Calculated properties

## a-HfOF2, reaction HfBr* + F* + SiBr4(g) → HfBr2* + SiFBr3(g) at a top Hf atom (originally bonded to 6 F), surface area of 1.39 nm² per cell
HSE06-D3(BJ)//r2SCAN+rVV10 results
remark: not checked against measurements; one site of one small amorphous model
ΔE of ligand uptake: -0.47 eV

## wurtzite-structure AlN with 8.33% of its cation sites occupied by Sc, (0001) film, +3% biaxial strain, Al44Sc4N48 SQS cell, homogeneous polarization switching via the h-BN-like structure
DFT-PBEsol results
remark: not checked against measurements
ferroelectric switching barrier: 136.8 meV per formula unit
energy difference between the reversed and initial states at fixed dopant positions: 0.0 meV per formula unit

## W(110) whose terrace holds 0.9 F atoms per nm², etch step *W + *F → WF(g) (the W is an adatom, and takes F from the terrace), surface area of 1.13 nm² per cell
r2SCAN+rVV10 results
remark: the saddle may be that of another motion
tungsten-fluorine distance in the transition-state geometry, for the bond that forms: 3.20 angstrom
W-F distance at the transition state, a bond that the reaction breaks, shorter of two: 3.02 angstrom
W-F interatomic distance at the saddle point, longer of two bonds the reaction breaks: 3.83 angstrom
ω_imag at the TS, lower bound on its absolute value: 63 cm⁻¹

## initially bare rutile TiO2(110), after adsorbing 5.2 HBr per nm², 1.15 nm² cell
HSE06//r2SCAN+rVV10 results
remark: its electronic state is in doubt; sensitive to the slab's thickness
modification-induced vacuum level shift, measured against the potential deep inside the slab: -0.11 eV

## the gas-phase ion-pair formation e⁻ + SiMe2(NH2)2 → SiMe2(NH2)⁺ + NH2⁻ + e⁻
PBE0-D3(BJ)//ωB97X-D3(BJ) results
remark: not checked against measurements
thermodynamic energy threshold E_thr at 0 K: 9.67 eV

## gas-phase reaction SiCl3(CH2CH2CH3) + Si(OH)(OSiH3)3 → SiCl2(OH)(CH2CH2CH3) + SiCl(OSiH3)3, second reactant: a molecular model of a lone silanol; surface modeled: silica
transition-state theory with Eckart tunneling on ωB97M-V//ωB97X-D3(BJ) results
remark: not checked against measurements; part of the path wasn't followed, so the barrier may be higher; a lower saddle may exist
log10 P_rxn (per collision, T = 100 °C, high-pressure limit): -19.5
log10 P_rxn (per collision, T = 200 °C, high-pressure limit): -17.2
log10 P_rxn (per collision, T = 300 °C, high-pressure limit): -15.6
log10 P_rxn (per collision, T = 400 °C, high-pressure limit): -14.5

## polar orthorhombic (Pca21) ZrO2 with Gd on 3.12% of the cation sites and Nb on 3.12% of the cation sites, stress-free, one Zr30GdNbO64 SQS, homogeneous ferroelectric reversal along the tetragonal-mediated path
DFT-PBEsol results
remark: the same calculation in r2SCAN+rVV10 missed its lab check; real films switch at far lower fields
intrinsic Ec from the steepest slope of the path (forward): 9.7 MV/cm
intrinsic Ec from the steepest slope of the path (backward): 9.8 MV/cm

## O at an interstitial site in amorphous InGaZnO4 formed by cooling at 3 K/ps, at a site where it rests at charge 0 as a peroxide ion, with O bonded to Ga at 1.93 Å, Ga at 1.94 Å, and O bonded to In at 2.25 Å, Zn at 2.38 Å, Fermi level at the conduction band minimum, against ½O2
HSE06 (relaxed in HSE06) results
remark: a learned potential made the glass; not checked against measurements, and a related check on crystals missed; one site in one model
formation energy at charge 0: 1.00 eV
formation energy at charge -1: 0.45 eV
formation energy at charge -2: -0.65 eV

## gaseous CBrI2, name: bromodiiodomethyl radical
PBE0-D3(BJ)//ωB97X-D3(BJ) results
IE_ad: 7.58 eV

## non-crystalline In–Ga–Zn oxide with [In]:[Ga]:[Zn] = 1:1:2, In atom (neighbours O at 2.13, 2.17, 2.18, 2.19, 2.25 and 2.26 Å; nearest metal In at 2.99 Å; 2.72 Å from the defect) at interstitial H (charge +1; as a hydroxyl; nearest metals Zn at 2.5 Å, Zn at 2.6 Å, In at 2.7 Å, In at 2.8 Å and Ga at 2.9 Å)
LAK on r2SCAN geometries results
remark: such values missed their lab check, which had only other elements; a learned potential made the glass; includes a lasting rearrangement of the glass
¹¹⁵In quadrupolar coupling constant C_Q: 137 MHz
quadrupolar asymmetry: 0.72

## reaction Ni(iPr-dad)* + O* → Ni(CH3CH(CH3)NCHCHNC(CH3)CH3)* + OH* on Ni(111), iPr-dad: 1,4-diisopropyl-1,4-diazabutadiene
r2SCAN+rVV10//rev-vdW-DF2 results
remark: this method puts whole depositions too far uphill
ΔE of reaction with adsorbates at infinite separation: -0.15 eV

## reaction Si(CH3)(N(C(CH3)(NCH(CH3)2))(CH(CH3)2))* → iPr-amd* + SiCH3* on Cu(111), iPr-amd: N,N'-diisopropylacetamidinate
harmonic transition-state theory on optB88-vdW//rev-vdW-DF2 results
remark: the same calculation in rev-vdW-DF2 missed its lab check on barriers
log10(kf/s⁻¹) at 200 °C: 6.6
log10(kf/s⁻¹) at 300 °C: 7.5
log10(kf/s⁻¹) at 400 °C: 8.2
300 °C reverse rate constant per site at unit coverages, log10(k/s⁻¹): 9.0